crystal & space group & system & method & a-axis lattice constant [Å] & c [Å] & avg. dopant–NN distance (4 neighbors) [Å] & volume change per atom [%] \\
\hline
ZnSiSb$_2$ & R3m & aluminum atom occupying a silicon lattice site, 1 of 13 replaced & PBEsol & 4.263 & 20.83 & 2.705 & 0.192 \\